First-principles data

## W3Mo5N8 (space group Cm)
DFT (PBE) results
volume per atom: 10.2 Å³/atom